Computed values

CO2 (No. 167), at 2 GPa
functional: r2SCAN+D3(BJ)
computed Eg^dir: 7.605 eV

BaMgSe2 (P63/mmc)
functional: hybrid DFT (HSE06)
lowest Γ-point phonon frequency excluding acoustic modes (imaginary reported as negative): 47.04 cm⁻¹